Simulation summary

Compound; Case; Theory; Remark; Result
chlorinated monoclinic HfO2(-111), with 2.3 terminal Cl and 6.9 bridging Cl per nm²; methoxo(methyl)bis(methylcyclopentadienyl)hafnium adsorbed, 1.31 nm² cell, gas at 10 Pa; transition-state theory on r2SCAN+rVV10; "not checked against measurements; includes the strain of a crowded layer"; base-10 logarithm of the equilibrium fractional coverage of the intact adsorbate at 250 °C, without reactions -8.4
bare Ru(0001) surface; "reaction HfCl4 → HfCl3* + Cl* at a full inhibitor layer of p-toluidine (bound by toluidine → C7H8N* + ½ H2; 1.9 per nm²), A = 1.57 nm² per cell"; rev-vdW-DF2//r2SCAN+rVV10; "not checked against measurements; an unconfirmed saddle; the inhibitors move aside, over an unknown barrier; the top may be a constrained point on the way into the layer"; "E_TS relative to the separated reactants -0.82 eV; activation energy from the adsorbed state 0.06 eV; TS energy on the inhibited surface relative to that on the uninhibited surface, each at its best site 1.51 eV"
hydrogen-passivated Si0.5Ge0.5(100)-(2×1) surface with a single H on every dimer atom; reaction GeCl4 → GeCl3* + Cl*, A = 1.22 nm² per cell; rev-vdW-DF2//r2SCAN+rVV10; "r2SCAN+rVV10 missed its lab check on barriers; one random arrangement of the alloy; other bonds change too"; "activation energy from the adsorbed state 1.37 eV; E_TS relative to the separated reactants 1.06 eV"
TiN(100) (clean surface); "MoCl5 adsorbed on a full inhibitor layer of iodoethane (bound by EtI → C2H5* + I*; 1.7 per nm²), less one molecule per cell,, A = 1.78 nm² per cell"; transition-state theory on rev-vdW-DF2//r2SCAN+rVV10; "not checked against measurements; its electronic state is in doubt; the inhibitors move aside, over an unknown barrier; with estimated vibrations"; "Arrhenius activation energy of molecular desorption at 400 °C 5.35 eV; log10 of the rate coefficient for molecular desorption in s⁻¹ at 250 °C -32.3; log10 of the rate coefficient for molecular desorption in s⁻¹ at 400 °C -20.8; log10 of the rate coefficient for molecular desorption in s⁻¹ at 550 °C -13.5"
a-SiO2 (4.1 OH/nm²); "(1-ethyl-1,4-cyclohexadiene)(ethylbenzene)ruthenium adsorbed on a full inhibitor layer of trimethoxy(propyl)silane (bound by Si(nPr)(OMe)3 + H* → SiC5H13O2* + CH4O; 2.8 per nm²), A = 1.45 nm² per cell"; transition-state theory on optB88-vdW//r2SCAN+rVV10; "not checked against measurements; one patch of a glass that a learned potential made; the slab has a lower form; with estimated vibrations"; "log10 of the rate coefficient for molecular desorption in s⁻¹ at 150 °C 9.1; log10 of the rate coefficient for molecular desorption in s⁻¹ at 250 °C 11.0"
bare W(110) surface; "reaction MoOF4 → MoOF3* + F* at a full inhibitor layer of butanethiol (bound by BuSH → C4H9S* + ½ H2; 6.1 per nm²), 10 Pa gas pressure, 1.48 nm² cell"; transition-state theory on rev-vdW-DF2//r2SCAN+rVV10; "not checked against measurements; from a constrained structure, not a true saddle; the adsorbed precursor is ionized, so this holds only at about one per cell; the top may be a constrained point on the way into the layer; with estimated vibrations"; "base-10 logarithm of the per-site net rate in s⁻¹ at 250 °C, assuming no competing reactions -11.0; base-10 logarithm of the per-site net rate in s⁻¹ at 400 °C, assuming no competing reactions -8.6; base-10 logarithm of the per-site net rate in s⁻¹ at 550 °C, assuming no competing reactions -6.9"
W native oxide, modeled as a-WO3 with 4.1 OH/nm²; "reaction C5H13O3Si* + H* → C5H14O3Si at a full inhibitor layer of trimethoxy(propyl)silane (bound by Si(nPr)(OMe)3 + H* → SiC5H13O2* + CH4O; 2.0 per nm²), A = 1.46 nm² per cell"; transition-state theory on r2SCAN+rVV10; "this method missed its lab check on layers' densities and losses; one patch of a glass that a learned potential made; other bonds change too; the reference surface relaxed to a lower form"; "Arrhenius activation energy for desorption of the gaseous product at 250 °C 1.76 eV; log10(A_des / s⁻¹) for the gaseous product at 250 °C 20.5; log10 of the desorption rate constant of the gaseous product in s⁻¹ at 250 °C 3.5"
amorphous MoO3 with 4.1 OH per nm² (a model of molybdenum's native oxide); "reaction O-[C4H12NSi]* + MoCl5 → O-MoCl4* + [C4H12NSi]Cl at a full inhibitor layer of bis(dimethylamino)dimethylsilane (bound by SiMe2(NMe2)2 + H* → SiC4H12N* + C2H7N; 2.0 per nm²), less one molecule per cell,, 1.46 nm² cell, gas at 10 Pa"; transition-state theory on r2SCAN+rVV10; "not checked against measurements; an unconfirmed saddle; one patch of a glass that a learned potential made; with estimated vibrations"; "base-10 logarithm of the per-site net rate in s⁻¹ at 250 °C, assuming no competing reactions -3.9; base-10 logarithm of the per-site net rate in s⁻¹ at 400 °C, assuming no competing reactions -2.8; base-10 logarithm of the per-site net rate in s⁻¹ at 550 °C, assuming no competing reactions -2.3"
bare Cu(111) surface; "reaction Ru(EtCp)2 → C14H17Ru* + H* (by C-H scission; Ru(EtCp)2 = bis(ethylcyclopentadienyl)ruthenium) at a full inhibitor layer of 1,2-ethanedithiol (bound by ethanedithiol → C2H5S2* + ½ H2; 6.1 per nm²), less one molecule per cell,, 10 Pa gas pressure, 1.48 nm² cell"; transition-state theory on rev-vdW-DF2//r2SCAN+rVV10; "not checked against measurements; assumes that the H is carried off; the inhibitors move aside, over an unknown barrier; the reference layer relaxed to a lower form; with estimated vibrations"; "base-10 logarithm of the per-site net rate in s⁻¹ at 150 °C, assuming no competing reactions -12.6; base-10 logarithm of the per-site net rate in s⁻¹ at 250 °C, assuming no competing reactions -10.3; base-10 logarithm of the per-site net rate in s⁻¹ at 350 °C, assuming no competing reactions -8.7"
bare Mo(110) surface; "reaction MoCl5 → MoCl4* + Cl* at a full inhibitor layer of butyltrihydroxysilane (bound by Si(nBu)(OH)3 → SiC4H11O3* + ½ H2; 5.2 per nm²), less one molecule per cell,, A = 1.54 nm² per cell"; r2SCAN+rVV10; "not checked against measurements; the reference layer relaxed to a lower form; the top is only an upper limit; the top may be a constrained point on the way into the layer"; E_TS relative to the separated reactants -0.87 eV
bare Co(0001); "reaction [C4H7O]* + Ru(tmm)(CO)3 → [C4H7O]Ru(tmm)(CO)2* + CO (Ru(tmm)(CO)3 = tricarbonyl(trimethylenemethane)ruthenium) at a full inhibitor layer of butanal (bound by butanal → C4H7O* + ½ H2; 6.1 per nm²), less one molecule per cell,, 1.47 nm² cell, gas at 10 Pa"; transition-state theory on optB88-vdW//r2SCAN+rVV10; "not checked against measurements; a structure isn't fully relaxed; from a constrained structure, not a true saddle; the reference layer relaxed to a lower form; with estimated vibrations"; lg(k/s⁻¹) for the reaction starting from the adsorbed state, 250 °C -23.6
amorphous Ta2O5 with 4.7 OH per nm²; bis(cyclopentadienyl)dihydridomolybdenum adsorbed, 1.27 nm² cell; transition-state theory on HSE06-D3(BJ)//r2SCAN+rVV10; "not checked against measurements; one patch of a glass that a learned potential made; the slab has a lower form"; "Arrhenius activation energy of molecular desorption at 250 °C 1.48 eV; log10 of the rate coefficient for molecular desorption in s⁻¹ at 150 °C 0.1; log10 of the rate coefficient for molecular desorption in s⁻¹ at 250 °C 3.5; log10 of the rate coefficient for molecular desorption in s⁻¹ at 350 °C 5.7; log10 of the rate coefficient for molecular desorption in s⁻¹ at 450 °C 7.4"